At the LAK level, orthorhombic ordered Sc0.5Al0.25In0.25N (space group Pmm2) (remark: doubtful: it includes the strain energy of another functional's geometry) shows an alloy formation enthalpy from the Pmmn parent compounds ScInN2 and ScAlN2 of 77.72 meV per atom.